First-principles data

According to r2SCAN+rVV10//rev-vdW-DF2, the dissociation of adsorbed HCHO into adsorbed HCO and H on Mo(110) with 1.7 preadsorbed ethylbenzene molecules per nm² (1.75 nm² cell, PhEt: ethylbenzene) (remark: the same calculation in rev-vdW-DF2 missed its lab check on clean surfaces' barriers; the search may have missed a lower arrangement of the layer; any barrier to entering the layer is left out) has a transition-state energy relative to the gas-phase reactant of -2.24 eV.
At the RPBE//rev-vdW-DF2 level, the reaction H₂O₂* → 2 OH* on Ir(111) precovered with 1.9 (EtCp) per nm² (simulation cell of 1.61 nm² in the surface plane) (remark: any barrier to entering the layer is left out) shows a transition-state energy relative to the gas-phase reactant of 0.23 eV.
At the optB88-vdW//rev-vdW-DF2 level, the reaction Rh(C2H4)2(Cp)* → Rh(cyclo[CCHCHCHCH])(C2H4)2* + H* on Rh(100) (remark: the same calculation in rev-vdW-DF2 missed its lab check; the barrier may be far too high, as the path may not begin at the reactant's lowest pose) shows a transition-state energy relative to the gas-phase reactant of -2.71 eV.
According to RPBE//rev-vdW-DF2, breakdown of Ru(CO)₄* into Ru(CO)₃* and CO* on an Ru(0001) surface carrying a preadsorbed H layer of 9.8 atoms per nm² (simulation cell of 1.02 nm² in the surface plane) has a transition-state energy relative to the gas-phase reactant of -1.69 eV.
According to RPBE//rev-vdW-DF2, the reaction Mo((CH3)3CN)2(N(CH3)2)2* → Mo((CH3)3CN)2(N(CH3)2)* + N(CH3)2* on Si-terminated tetragonal MoSi2(112) precovered with 2.4 N(CH3)2 per nm² (simulation cell of 1.65 nm² in the surface plane) (remark: the surface itself rearranges; the layer rearranges into a higher form than its reference, and a lower one may exist) has a transition-state energy relative to the gas-phase reactant of 3.16 eV.
At the rev-vdW-DF2 level, the reaction SiH3N(CH3)2* → SiH2N(CH3)2* + H* on Si-terminated tetragonal WSi2(112) precovered with 18.5 W per nm² (1.24 nm² cell) (remark: this method missed its lab check on clean surfaces' barriers; the saddle has no imaginary mode on a rigid slab; the layer is metastable) shows a transition-state energy relative to the gas-phase reactant of -3.76 eV.
At the RPBE//rev-vdW-DF2 level, the reaction Co(acac)3* → Co(CH3C(O)CHC(CH2)O)(acac)2* + H* on Co/Si-terminated CoSi(100) precovered with 5.1 Cl per nm² (1.56 nm² cell, acac: acetylacetonate) shows a transition-state energy relative to the gas-phase reactant of 5.47 eV.
At the RPBE//rev-vdW-DF2 level, SiH₄* → SiH₃* + H* over Si-terminated TaSi₂(10-12) in the presence of 7.9 CH₃O per nm² (simulation cell of 1.53 nm² in the surface plane) (remark: the layer has a lower arrangement that the search missed; the surface itself rearranges; counts from the reactant's rearranged layer; the top may be too high, as its layer is in a higher form than the reactant's; the search may have missed a lower arrangement of the layer; may include a further rebuilding of the surface; any barrier to entering the layer is left out) shows a transition-state energy relative to the gas-phase reactant of 1.51 eV.
At the optB88-vdW//rev-vdW-DF2 level, the reaction NiCp(NO)* → Ni(cyclo[CCHCHCHCH])(NO)* + H* on Ni-terminated δ-Ni2Si(100) (axes b < a < c) precovered with 2.9 N(CH3)2 per nm² (simulation cell of 1.05 nm² in the surface plane) (remark: the same calculation in rev-vdW-DF2 missed its lab check on clean surfaces' barriers; the surface itself rearranges) shows a transition-state energy relative to the gas-phase reactant of -1.12 eV and a coverage-induced shift of the transition-state energy from its clean-surface value, both relative to the gas phase of 0.55 eV.
At the RPBE//rev-vdW-DF2 level, the reaction Hf(N(CH3)2)3(Cp)* → Hf(cyclo[CCHCHCHCH])(N(CH3)2)3* + H* on Hf/N-terminated HfN(100) shows a transition-state energy relative to the gas-phase reactant of 1.46 eV.
At the r2SCAN+rVV10//rev-vdW-DF2 level, Si₃H₈* → SiH₃SiHSiH₃* + H* on Ni/Si-terminated NiSi(111) with 8.6 preadsorbed CO per nm² (simulation cell of 1.16 nm² in the surface plane) (remark: the same calculation in rev-vdW-DF2 missed its lab check on clean surfaces' barriers; the barrier may be too high, as the path starts above the reactants' lowest state; the surface itself rearranges; the layer rearranges into a higher form than its reference, and a lower one may exist) shows a transition-state energy relative to the gas-phase reactant of 1.32 eV.